First-principles data

- amorphous Mo54Si36N10, melt-quenched: PBEsol (remark: a learned potential made the glass) DOS at E_F 0.59 states/(eV atom)
- monoclinic As2Se3 (space group P21/c), Co on As's site, on the 4e site with 3 Se neighbours at a mean 2.42 Å: DD-RSH-CAM (remark: a further charge may be stable; this method missed its lab check) max. stable charge state q 2 e, lower end of the stable charge-state range -1 e
- clean InP(110) slab, etch step (*F)(*P)(*PF)2InF2 → the surface without it + InF3(g) (InF3 leaving; once the site has reacted with 3 F2), 1.47 nm² cell: RPBE//r2SCAN+rVV10 (remark: not checked against measurements; other bonds change too) ΔE to the separated products 1.10 eV, E_des of the gaseous product 1.12 eV
- lone Mg adatom on H/Si(111) with every first-layer Si atom bearing one H: HSE06+D3(BJ)//r2SCAN+rVV10 (remark: the same calculation in r2SCAN+rVV10 missed its lab check on metal adatoms) energy of adsorption from the free atom (negative for stable adsorption) -0.293 eV
- zinc blende Zn0.67Mg0.33O with In on 8.33% of the cation sites and compensating vacancies on 4.17% of the cation sites, stress-free, one quasi-random Zn26Mg16In4O48 cell: r2SCAN (remark: not checked against measurements) lattice parameter a 4.596 Å
- monoclinic HfO2 (space group P21/c), Nb on Hf's site next to interstitial O, charge 0, spin 1/2, about C1 symmetry, nucleus: O with 2 O at 2.03 to 2.28 Å and 3 Hf at 2.11 to 2.35 Å, part of the defect and with the most spin: r2SCAN on HSE06 geometries (remark: this charge is never the stable one) ¹⁷O quadrupolar coupling constant C_Q -8.02 MHz, spin density integrated over the atom's Voronoi cell 0.567 electrons
- [Ti(C₃H₂O₄)₂(OH)(H₂O)]⁻(aq), octahedral, singlet, ligand bound by 4 carboxyl O; ligand, in any protonation state: malonate: ωB97M-V/SMD//B3LYP-D4 with 12 explicit outer waters total intrinsic atomic orbital (IAO) charge on the outer waters -0.10 e
- O-deficient site (V_O) with added H close to the a-HfO₂/a-Al₂O₃ interface, 5.0 Å into the amorphous Al2O3 from interface 1: r2SCAN (remark: one site in one model; one charge is only metastable; the glass itself may hold the carrier; the passivant doesn't stay bonded at the defect; includes a wider rearrangement of the stack; an unsure charge correction; its depth differs with its charge; the same calculation in HSE06 missed its lab check) thermodynamic charge-state transition energy (+3/+2) measured from the valence band top of amorphous HfO₂ 5.10 eV
- tetragonal STO, silver at the titanium position, charge -2, spin 1/2, about Ci symmetry, nucleus: Ti with 6 O at 1.84 to 2.01 Å, 3.89 Å from the atom with the most spin, mean of 2 alike: HSE06 (remark: hardly checked against measurements for such a metal; some of the distortion may be the host's own) isotropic part of the ⁴⁷Ti hyperfine tensor -9.58 MHz, A_dip(⁴⁷Ti) (A∥ = A_iso + 2A_dip) -1.59 MHz
- a-InGaZnO (In:Ga:Zn = 10:1:1), O atom (bonded to 2 In and 1 Ga; 3.22 Å from the defect) at an O vacancy with one H 2.5 Å away (charge -1; as H on metal; the missing O was bonded to 3 In and 1 Ga; the metals nearest to the vacant site are Ga at 1.6 Å, In at 2.1 Å, In at 2.2 Å, In at 2.4 Å and In at 3.6 Å): HSE06 on r2SCAN geometries (remark: such values missed their lab check; a learned potential made the glass; the structure isn't a minimum in HSE06; metals trap two of the electrons, and in HSE06 such forms are almost never as stable as charge +1) oxygen-17 quadrupolar coupling C_Q 5.21 MHz
- TaC (space group Fm-3m), Ca migration by the vacancy mechanism, on Ta's site, paired with a vacancy of Ta: r2SCAN Q_B(Ca, TS) from Bader charge analysis 1.28 e, magnetic moment of Ca at the transition state 0 μB, relaxation volume at the saddle point 12.0 Å³, minimum Ca-C distance at the transition state 2.31 Å
- reaction RhF6* → RhF5* + F* on Si-terminated MnP-type RhSi(011) (axes b < a < c) precovered with 7.6 CH3 per nm², 1.58 nm² cell: harmonic transition-state theory on optB88-vdW//rev-vdW-DF2 (remark: the same calculation in rev-vdW-DF2 missed its lab check on clean surfaces' barriers; the layer rearranges into a higher form than its reference, and a lower one may exist; the search may have missed a lower arrangement of the layer; any barrier to entering the layer is left out; may be too fast, as any rise to the separated fragments isn't counted) log10(reaction probability per collision from the gas) at 300 °C, site blocking by the layer ignored 0.0
- interstitial O at the coincidence interface of Al-terminated θ-CuAl2(001) with O-terminated α-quartz SiO2(0001), one solute atom per 1.08 nm², matched at 3:5 surface cells, rotated by 15°, SiO2 strained by 3.5% and -0.4%: r2SCAN (remark: this method missed its lab check; an idealized interface, with no sites tried inside the SiO2; the partner has distorted; the conductor would break within itself first; the fracture surfaces are metastable; the bare oxygen-rich face may have a lower form) Rice-Wang embrittlement energy per solute atom, signed negative for embrittlers and positive for cohesion enhancers, solute ending up on the CuAl₂ fracture surface 0.38 eV
- a-Si₃N₄ with F and NH after structural rearrangement, one impact of a neutral 15 eV Ar atom, incident along the normal, on a line that passes 1.77 Å from H 0.7 Å above the top and 1.30 Å from N at the top, slab at 0 K, at the moment of the greatest force on the projectile: r2SCAN molecular dynamics (remark: one trajectory, not a mean; a learned potential made the glass) total force on the impinging particle 11.9 eV/Å, distance between the projectile and the nearest N atom 2.03 Å, height of the topmost host atom minus that of the projectile -0.42 Å, projectile KE 3.26 eV
- amorphous InGaZnO₄ with 6.9 OH/nm², band of the bend of OH bonded to Ga and In (the lower in wavenumber of 2 such; one mode per cell) at the reacting site after the step O-GaMe2* + H2O → O-GaMe(OH)* + CH4 (earlier: GaMe3 binds at O-H and loses Me as CH4), 1.2 nm² cell: PBEsol (remark: not checked against measurements; one small patch, and a learned potential made the glass; the product may have lower forms; rough, from few k-points) infrared intensity per cell, sum of the two in-plane polarizations 41 km/mol
- a-InGaZnO (In:Ga:Zn = 1:4:1), O atom (bonded to 1 In and 2 Ga at 1.82 to 2.17 Å), defect-free, quenched sample 5: LAK on r2SCAN geometries (remark: such values missed their lab check; a learned potential made the glass) oxygen-17 quadrupolar coupling C_Q 5.02 MHz
- H interstitial in the interfacial region of amorphous Al₂O₃ on the (2̄01) surface of β-Ga₂O₃, 0.2 Å into the β-Ga2O3 from interface 1, bonded to 1 O at charge +1, bonded to 3 Al at charge -1: HSE06 (remark: one site in one model; a metastable level; this method missed its lab check; includes rebonding) vertical level above valence band of β-Ga2O3 (charge -1 to 0) 0.82 eV, Franck-Condon shift in the final state of the -1 → 0 charge transition 1.95 eV, ΔQ = (Σ m_i ΔR_i²)^½ between charge states 0 and -1 2.8 amu^½ Å
- [Ru(C₃H₄N₂)₂(OH)(H₂O)₃]²⁺ complex in water, octahedral, doublet, ligand bound by 2 ring N, protonated at ring N ×2; ligand, in any protonation state: pyrazole: ωB97M-V/SMD//B3LYP-D4 with no outer waters lowest Wiberg bond order from Ru to the ligand's ring N 0.47, highest Wiberg bond order from Ru to the ligand's ring N 0.52, Wiberg bond order of the Ru–hydroxide bond 0.76, lowest Wiberg index between ruthenium and an aqua ligand 0.26, max. WBI(Ru–OH2) 0.29
- gaseous Rh(O)H, name: hydridooxorhodium: G0W0@ωB97X-D3(BJ)//ωB97X-D3(BJ) (remark: not checked against measurements) negative of the energy of occupied level 1 relative to vacuum, counted from the highest, degenerate levels grouped 9.0 eV, negative of the energy of occupied level 2 relative to vacuum, counted from the highest, degenerate levels grouped 9.5 eV, negative of the energy of occupied level 3 relative to vacuum, counted from the highest, degenerate levels grouped 10.0 eV, negative of the energy of occupied level 4 relative to vacuum, counted from the highest, degenerate levels grouped 10.8 eV, negative of the energy of occupied level 5 relative to vacuum, counted from the highest, degenerate levels grouped 12.2 eV, negative of the energy of occupied level 6 relative to vacuum, counted from the highest, degenerate levels grouped 12.3 eV
- COOH on Ru(101̄5) in the presence of preadsorbed EtCp (1.8 ligands/nm²), 1.69 nm² cell: r2SCAN+rVV10//rev-vdW-DF2 (remark: the same calculation in rev-vdW-DF2 missed its lab check on clean surfaces; the clean surface's cell may differ in width) ΔE_ads relative to the clean surface (positive = weaker adsorption) -0.11 eV
- 4H-silicon carbide, scandium at the silicon position, 4H polytype, charge 0, spin 1/2, on the quasi-cubic site of Si, about Cs symmetry, nucleus: Sc with 4 C at 2.10 to 2.16 Å, part of the defect, 2.16 Å from the atom with the most spin: DD-PBE0 on HSE06 geometries spin density integrated over the atom's Voronoi cell 0.101 electrons
- the gas-phase silylation CuI + SiHCl3 → Cu(SiCl3) + HI: CCSD(T)//ωB97X-D3(BJ) (remark: not checked against measurements; the saddle lies below the separated products; its basis overbinds saddles with such heavy atoms, so the barrier is probably too low) activation enthalpy at 298 K relative to the separated reactants on the singlet surface 61.5 kJ mol⁻¹
- an O vacancy near the interface of SiO2 on 4H-SiC(1-100), 4.4 Å into the amorphous SiO2 from interface 1, at a site bonded to 2 Si, Fermi level at the VBM of 4H-SiC, against O2 molecules: r2SCAN (remark: one site in one model; not checked against measurements) formation energy of the +2 charge state 4.83 eV, formation energy of the +1 charge state 5.48 eV, formation energy of the 0 charge state 5.16 eV
- (001) silicon with Hf₀.₅Zr₀.₅O₂ over an interlayer of SiO₂, O atom (bonded to 2 Si at 1.63 Å with an angle of 169°; 4.6 Å from the defect's centre; 0.2 Å into the Si from the Si/SiO2 interface at the channel's lower face) at an O vacancy (charge 0; 2.3 Å into the amorphous SiO2 from the SiO2/Hf0.5Zr0.5O2 interface nearest the channel's lower face) in a stack: r2SCAN ΔSCF on HSE06 geometries (remark: atoms' shifts narrowly missed their lab check; one small model of the interface; includes a wider rearrangement of the stack) E_B(O 1s, with defect) − E_B(O 1s, same atom without defect) 0.02 eV
- SiO2 (space group P42/mnm), rutile-type structure, in tension along [100], other stresses relaxed: RPBE true stress in tension at 1% strain 2.83 GPa, true stress in tension at 2.5% strain 6.80 GPa, true stress in tension at 5% strain 12.7 GPa, true stress in tension at 7.5% strain 17.6 GPa, true stress in tension at 10% strain 21.1 GPa
- gas-phase ligand exchange Cu(dmap)2 + Al(CH3)2Cl → Cu(dmap)Cl + Al(dmap)(CH3)2, dmap: 1-dimethylamino-2-propoxide: ωB97X-D3(BJ) molar activation entropy from infinitely separated reactants along the doublet reaction path at 1 bar and 298 K -210.7 J/(mol K), change in zero-point energy on going from the free reactants to the doublet transition state 7.8 kJ mol⁻¹
- Ti–O bond cleavage in Ti(OH)₃-OTi(OH)₃ (a cluster model of TiO₂) by HF in aqueous solution, 1 further explicit water, etchant at 1 mol/L, a path on which the metal first binds the new group: PBE0-D3(BJ)/SMD//B3LYP-D4 (remark: this method missed its lab check; in ωB97M-V/SMD it lies below a neighboring minimum, so is no barrier from that side; includes the metal's uptake of water; the metal may hold too few waters; forms with a further bridge, which can be much lower, were left out) ΔG‡(TS1) vs. separated reactants (Ti–F formation + H transfer, 25 °C) 18.3 kJ mol⁻¹
- pristine TiN (100) facet, N atom (in C2H6N; bonded to 2 C, and to Ti of the surface) of the adsorbed product of the step Sn(NMe2)4 → Sn(NMe2)3* + NMe2*, coverage 0.86 per nm²: PBEsol ΔSCF on r2SCAN+rVV10 geometries (remark: its lab check passed, but had no case like this; the product may have lower forms; the hole is probably overscreened in this small cell) N 1s core-level binding energy relative to E_F (calibrated against one experimental peak) 398.03 eV, N 1s relative binding energy (substrate line set to zero) 0.59 eV
- reaction chd* → cyclo[CH2CHCHCHCHCH]* + H* on Mo(110) precovered with 1.7 PhEt per nm², 1.75 nm² cell, PhEt: ethylbenzene, chd: 1,3-cyclohexadiene: RPBE//rev-vdW-DF2 (remark: the layer rearranges into a higher form than its reference, and a lower one may exist; the search may have missed a lower arrangement of the layer; any barrier to entering the layer is left out) saddle-point energy with respect to the gaseous reactant 0.12 eV
- the aqueous cleavage of the Ga-N bond of Ga(OH)F(H2O)-NHGa(OH)2(H2O) (a cluster model of GaN) by F⁻, 3 further explicit waters, etchant at 1 mol/L, a path on which the metal first binds the new group: ωB97M-V/SMD//B3LYP-D4 (remark: this method missed its lab check; the metal has fewer neighbors than in many solids, so may react far more easily than its film; the metal may hold too few waters; ωB97M-V's barriers on metals are below measured ones; forms with a further bridge, which can be much lower, were left out) gas-phase ΔE_el part of the activation Gibbs energy at 25 °C 69.1 kJ mol⁻¹, continuum solvation component of the Gibbs free energy barrier at 25 °C -11.4 kJ mol⁻¹, zero-point component ΔE_ZPE of the Gibbs activation energy at 25 °C -6.5 kJ mol⁻¹, thermal contribution to the activation enthalpy (excluding zero-point energy) at 25 °C -0.8 kJ mol⁻¹, entropy correction (-TΔS) to the Gibbs activation energy at 25 °C 1.4 kJ mol⁻¹
- the reaction Co(tmeda)Cl2(g) + CH3OH(g) → Co(s) + CH3N(CH3)CHCHN(CH3)CH3(g) + HCHO(g) + H2(g) + 2 HCl(g), tmeda: tetramethylethylenediamine: r2SCAN+rVV10//rev-vdW-DF2 (remark: this method missed its lab check, putting depositions too far uphill) reaction energy without zero-point or thermal corrections 4.02 eV, ΔG_rxn (200 °C, each gas at 1 bar) 1.49 eV, ΔG_rxn (300 °C, each gas at 1 bar) 1.08 eV, ΔG_rxn (400 °C, each gas at 1 bar) 0.66 eV
- atomic F adsorbed on Al/Cu-terminated η2-CuAl(001) (axes b < c < a): optB88-vdW//rev-vdW-DF2 (remark: the same calculation in rev-vdW-DF2 missed its lab check) adsorption energy E_ads (negative = bound) -5.85 eV, formation energy with HF(g) and H₂(g) as reference states -2.06 eV